DFT results

Within PBEsol, PtAl2 in Fm-3m (fluorite-type structure, under a constant hydrostatic tension of 2 GPa, in tension along [100], other stresses relaxed, stress and strain counted from the hydrostatic state) (remark: past the first instability in r2SCAN) is found to have a true tensile stress (at 40% tensile strain) of 32.3 GPa, a true tensile stress (at 42.5% tensile strain) of 33.6 GPa, a true tensile stress (at 45% tensile strain) of 34.5 GPa, a true tensile stress (at 47.5% tensile strain) of 35.2 GPa, a true tensile stress (at 50% tensile strain) of 35.7 GPa and a true tensile stress (at 52.5% tensile strain) of 35.9 GPa.
Within RPBE, BAs in F$\bar{4}$3m ([100] tensile test under a steady hydrostatic tensile preload of 2 GPa, otherwise free to deform, stress and strain zeroed after preloading) is found to have a true tensile stress (at 15% tensile strain) of 30.6 GPa, a true tensile stress (at 17.5% tensile strain) of 34.3 GPa, a true tensile stress (at 20% tensile strain) of 37.3 GPa, a true tensile stress (at 22.5% tensile strain) of 39.5 GPa, a true tensile stress (at 25% tensile strain) of 41.0 GPa and a true tensile stress (at 27.5% tensile strain) of 41.9 GPa.
CoFe in Pm$\bar{3}$m (stretched along [110], otherwise unconstrained) was studied in RPBE, where its true tensile stress (at 1% tensile strain) equals 2.41 GPa, its true tensile stress (at 2.5% tensile strain) equals 6.01 GPa, its true tensile stress (at 5% tensile strain) equals 11.7 GPa, its true tensile stress (at 7.5% tensile strain) equals 16.6 GPa, its true tensile stress (at 10% tensile strain) equals 20.8 GPa and its true tensile stress (at 12.5% tensile strain) equals 24.5 GPa.
GaN in F-43m (in tension along [111], other stresses relaxed) was studied in PBEsol, where its true tensile stress (at 1% tensile strain) equals 3.59 GPa, its true tensile stress (at 2.5% tensile strain) equals 8.78 GPa, its true tensile stress (at 5% tensile strain) equals 17.0 GPa, its true tensile stress (at 7.5% tensile strain) equals 24.1 GPa, its true tensile stress (at 10% tensile strain) equals 29.9 GPa and its true tensile stress (at 12.5% tensile strain) equals 33.3 GPa.
Within r²SCAN, Ni in Fm$\bar{3}$m (stretched along [111], otherwise unconstrained) (remark: past the first instability in PBEsol) is found to have a true tensile stress (at 15% tensile strain) of 32.5 GPa, a true tensile stress (at 17.5% tensile strain) of 34.4 GPa, a true tensile stress (at 20% tensile strain) of 35.3 GPa, a true tensile stress (at 22.5% tensile strain) of 35.9 GPa, a true tensile stress (at 25% tensile strain) of 36.0 GPa and a true tensile stress (at 27.5% tensile strain) of 35.2 GPa.
Within PBEsol, an ordered alloy with La on 1 of 16 W sites in W in Im$\bar{3}$m (neutral W$_{15}$La supercell, space group Pm-3m, uniaxial tension along [100], transverse stresses relaxed) is found to have a true tensile stress (at 1% tensile strain) of 3.81 GPa, a true tensile stress (at 2.5% tensile strain) of 9.00 GPa, a true tensile stress (at 5% tensile strain) of 16.1 GPa, a true tensile stress (at 7.5% tensile strain) of 21.4 GPa, a true tensile stress (at 8.8% tensile strain) of 23.2 GPa and a true tensile stress (at 10% tensile strain) of 24.2 GPa.
Within r²SCAN, Rh$_{2}$Si in Pnma (isostructural with Co$_{2}$Si, axes chosen so that b < a < c, pulled parallel to [010], only the axial stress nonzero) (remark: past the first instability in r2SCAN) is found to have a true tensile stress (at 12.5% tensile strain) of 18.5 GPa, a true tensile stress (at 15% tensile strain) of 20.2 GPa, a true tensile stress (at 17.5% tensile strain) of 21.2 GPa, a true tensile stress (at 18.2% tensile strain) of 21.2 GPa, a true tensile stress (at 18.8% tensile strain) of 21.0 GPa and a true tensile stress (at 19.4% tensile strain) of 20.8 GPa.
An ordered alloy with Si on 1 of 8 N sites in TiN in Fm$\bar{3}$m (neutral Ti8N7Si cell of symmetry Fm-3m, in tension along [100], other stresses relaxed) was studied in PBEsol, where its true tensile stress (at 15% tensile strain) equals 31.0 GPa, its true tensile stress (at 17.5% tensile strain) equals 30.9 GPa and its true tensile stress (at 20% tensile strain) equals 30.1 GPa.
IrSi in Pnma (isostructural with MnP, axes chosen so that b < a < c, pulled parallel to [010], only the axial stress nonzero) was studied in r²SCAN (remark: past the first instability in r2SCAN), where its true tensile stress (at 17.5% tensile strain) equals 15.4 GPa, its true tensile stress (at 20% tensile strain) equals 19.1 GPa, its true tensile stress (at 22.5% tensile strain) equals 22.3 GPa, its true tensile stress (at 25% tensile strain) equals 24.1 GPa, its true tensile stress (at 26.1% tensile strain) equals 24.2 GPa and its true tensile stress (at 27.5% tensile strain) equals 23.9 GPa.
Within RPBE, AlSb in F$\bar{4}$3m (stretched along [111], otherwise unconstrained) is found to have a true tensile stress (at 15% tensile strain) of 8.76 GPa, a true tensile stress (at 16.5% tensile strain) of 8.84 GPa, a true tensile stress (at 17.5% tensile strain) of 8.82 GPa, a true tensile stress (at 18.8% tensile strain) of 8.62 GPa and a true tensile stress (at 20% tensile strain) of 8.29 GPa.
Pt2Si in I4/mmm (in tension along [100], other stresses relaxed) was studied in RPBE, where its true tensile stress (at 1% tensile strain) equals 1.26 GPa, its true tensile stress (at 2.5% tensile strain) equals 3.29 GPa, its true tensile stress (at 5% tensile strain) equals 6.46 GPa, its true tensile stress (at 7.5% tensile strain) equals 9.60 GPa, its true tensile stress (at 8.8% tensile strain) equals 11.0 GPa and its true tensile stress (at 10% tensile strain) equals 12.3 GPa.
Ru in Fm-3m (in tension along [210], other stresses relaxed) was studied in PBEsol, where its true tensile stress (at 1% tensile strain) equals 4.28 GPa, its true tensile stress (at 2.5% tensile strain) equals 10.3 GPa and its true tensile stress (at 5% tensile strain) equals 19.8 GPa.
Within RPBE, RuSi in Pm$\bar{3}$m (stretched along [211], otherwise unconstrained) (remark: past the first instability in r2SCAN) is found to have a true tensile stress (at 22.5% tensile strain) of 19.8 GPa, a true tensile stress (at 25% tensile strain) of 19.8 GPa, a true tensile stress (at 27.5% tensile strain) of 19.7 GPa, a true tensile stress (at 30% tensile strain) of 19.5 GPa and a true tensile stress (at 32.5% tensile strain) of 17.7 GPa.
InAs in F-43m (in tension along [221], other stresses relaxed) was studied in RPBE, where its true tensile stress (at 15% tensile strain) equals 7.19 GPa, its true tensile stress (at 17.5% tensile strain) equals 7.40 GPa and its true tensile stress (at 20% tensile strain) equals 7.12 GPa.
MoS$_{2}$ in P6$_{3}$/mmc (2H, tensile loading ∥ [10$\bar{1}$0], uniaxial stress state) was studied in r²SCAN+rVV10, where its true tensile stress (at 15% tensile strain) equals 21.3 GPa, its true tensile stress (at 17.5% tensile strain) equals 23.1 GPa, its true tensile stress (at 20% tensile strain) equals 24.6 GPa, its true tensile stress (at 22.5% tensile strain) equals 25.5 GPa, its true tensile stress (at 25% tensile strain) equals 26.0 GPa and its true tensile stress (at 27.5% tensile strain) equals 25.9 GPa.
Ni$_{3}$Sn$_{4}$ in C2/m (Ni$_{3}$Sn$_{4}$-type, b < c < a, β = 105°, tensile σ along [100], all other σ$_{ij}$ = 0) was studied in PBEsol, where its true tensile stress (at 1% tensile strain) equals 1.47 GPa, its true tensile stress (at 2.5% tensile strain) equals 3.48 GPa, its true tensile stress (at 5% tensile strain) equals 6.55 GPa, its true tensile stress (at 7.5% tensile strain) equals 9.18 GPa, its true tensile stress (at 10% tensile strain) equals 11.1 GPa and its true tensile stress (at 12% tensile strain) equals 12.1 GPa.
Within r²SCAN, FeAl in Pm$\bar{3}$m (stretched along [111], otherwise unconstrained) (remark: a lower, probably false magnetic state was set aside; run without spin, though a magnetic state lies lower at the highest stress; past the first instability in r2SCAN) is found to have a true tensile stress (at 32.5% tensile strain) of 30.9 GPa.
RuO$_{2}$ in P4$_{2}$/mnm (rutile-type, pulled along [110] with all other stress components at zero) was studied in PBEsol, where its true tensile stress (at 1% tensile strain) equals 4.37 GPa, its true tensile stress (at 2.5% tensile strain) equals 10.4 GPa and its true tensile stress (at 3.8% tensile strain) equals 14.8 GPa.
Within RPBE, TaAl$_{3}$ in I4/mmm (D0₂₂, uniaxial tension along [100], other stresses relaxed) (remark: past the first instability in r2SCAN) is found to have a true tensile stress (at 13.8% tensile strain) of 19.2 GPa, a true tensile stress (at 14.4% tensile strain) of 19.0 GPa and a true tensile stress (at 15% tensile strain) of 18.2 GPa.
Within RPBE, CdSe in F$\bar{4}$3m (stretched along [110], otherwise unconstrained) is found to have a true tensile stress (at 15% tensile strain) of 4.55 GPa, a true tensile stress (at 17.5% tensile strain) of 4.92 GPa, a true tensile stress (at 20% tensile strain) of 5.20 GPa, a true tensile stress (at 22.5% tensile strain) of 5.39 GPa, a true tensile stress (at 25% tensile strain) of 5.51 GPa and a true tensile stress (at 27.5% tensile strain) of 5.58 GPa.
Within PBEsol, BeSe in F$\bar{4}$3m (stretched along [110], otherwise unconstrained) is found to have a true tensile stress (at 1% tensile strain) of 1.33 GPa, a true tensile stress (at 2.5% tensile strain) of 3.19 GPa, a true tensile stress (at 5% tensile strain) of 5.93 GPa, a true tensile stress (at 7.5% tensile strain) of 8.28 GPa, a true tensile stress (at 10% tensile strain) of 10.3 GPa and a true tensile stress (at 12.5% tensile strain) of 11.9 GPa.
Within RPBE, BeO in P6$_{3}$mc (WZ, [2$\bar{1}$$\bar{1}$0] tension, other σ$_{ij}$ = 0) is found to have a true tensile stress (at 15% tensile strain) of 34.7 GPa, a true tensile stress (at 17.5% tensile strain) of 37.1 GPa and a true tensile stress (at 20% tensile strain) of 38.7 GPa.
Within PBEsol, BeTe in F-43m (in tension along [111], other stresses relaxed) is found to have a true tensile stress (at 15% tensile strain) of 11.0 GPa, a true tensile stress (at 16.2% tensile strain) of 10.9 GPa and a true tensile stress (at 17.5% tensile strain) of 10.6 GPa.
TaN in P$\bar{6}$m2 (WC-type, uniaxial tension along [2$\bar{1}$$\bar{1}$3], other stress components relaxed) was studied in PBEsol (remark: past the first instability in r2SCAN), where its true tensile stress (at 15% tensile strain) equals 48.2 GPa, its true tensile stress (at 17.5% tensile strain) equals 48.8 GPa and its true tensile stress (at 20% tensile strain) equals 47.8 GPa.
Within r²SCAN, TiAl in P4/mmm (L10 structure, under a constant hydrostatic tension of 2 GPa, in tension along [001], other stresses relaxed, stress and strain counted from the hydrostatic state) (remark: past the first instability in r2SCAN) is found to have a true tensile stress (at 35% tensile strain) of 28.7 GPa, a true tensile stress (at 37.5% tensile strain) of 28.7 GPa, a true tensile stress (at 40% tensile strain) of 28.4 GPa and a true tensile stress (at 42.5% tensile strain) of 27.9 GPa.
ZnS in F$\bar{4}$3m (stretched along [111], otherwise unconstrained) was studied in r²SCAN, where its true tensile stress (at 1% tensile strain) equals 1.26 GPa, its true tensile stress (at 2.5% tensile strain) equals 3.10 GPa, its true tensile stress (at 5% tensile strain) equals 6.05 GPa, its true tensile stress (at 7.5% tensile strain) equals 8.81 GPa, its true tensile stress (at 10% tensile strain) equals 11.2 GPa and its true tensile stress (at 12.5% tensile strain) equals 12.7 GPa.
An ordered alloy with Se on 1 of 8 As sites in GaAs in F$\bar{4}$3m (electrically neutral F$\bar{4}$3m cell of Ga$_{8}$As$_{7}$Se, tensile test along [111], fully relaxed apart from the imposed strain) was studied in PBEsol, where its true tensile stress (at 13.8% tensile strain) equals 10.0 GPa, its true tensile stress (at 15% tensile strain) equals 9.92 GPa and its true tensile stress (at 17.5% tensile strain) equals 9.52 GPa.
Mo$_{5}$Si$_{3}$ in I4/mcm (W$_{5}$Si$_{3}$-type, uniaxial tension along [001], other stress components relaxed) was studied in r²SCAN (remark: past the first instability in r2SCAN), where its true tensile stress (at 25% tensile strain) equals 28.3 GPa, its true tensile stress (at 27.5% tensile strain) equals 28.7 GPa, its true tensile stress (at 30% tensile strain) equals 28.9 GPa, its true tensile stress (at 32.5% tensile strain) equals 29.3 GPa, its true tensile stress (at 35% tensile strain) equals 29.5 GPa and its true tensile stress (at 37.5% tensile strain) equals 29.6 GPa.
Within r²SCAN, HfO2 in Pca21 (polar orthorhombic structure, axes b < c < a, in tension along [010], other stresses relaxed) is found to have a true tensile stress (at 1% tensile strain) of 3.47 GPa, a true tensile stress (at 2.5% tensile strain) of 8.82 GPa, a true tensile stress (at 5% tensile strain) of 17.8 GPa, a true tensile stress (at 7.5% tensile strain) of 26.5 GPa, a true tensile stress (at 10% tensile strain) of 34.3 GPa and a true tensile stress (at 12.5% tensile strain) of 40.6 GPa.
Within PBEsol, CdS in F$\bar{4}$3m (stretched along [100], otherwise unconstrained) (remark: past the first instability in r2SCAN) is found to have a true tensile stress (at 25% tensile strain) of 12.5 GPa, a true tensile stress (at 27.5% tensile strain) of 14.1 GPa, a true tensile stress (at 30% tensile strain) of 15.6 GPa, a true tensile stress (at 32.5% tensile strain) of 17.1 GPa, a true tensile stress (at 35% tensile strain) of 18.5 GPa and a true tensile stress (at 37.5% tensile strain) of 19.7 GPa.
Within PBEsol, an ordered alloy with Nb on 1 of 16 Mo sites in Mo in Im$\bar{3}$m (neutral Mo$_{15}$Nb supercell, space group Pm-3m, uniaxial tension along [100], transverse stresses relaxed) is found to have a true tensile stress (at 12.5% tensile strain) of 29.9 GPa, a true tensile stress (at 13.8% tensile strain) of 29.6 GPa and a true tensile stress (at 15% tensile strain) of 28.5 GPa.
Within RPBE, an ordered alloy with P on 1 of 16 Cu sites in Cu in Fm$\bar{3}$m (Cu$_{15}$P (neutral, Im-3m), loaded in tension along [110] with the transverse and shear stresses relaxed) is found to have a true tensile stress (at 10% tensile strain) of 3.13 GPa.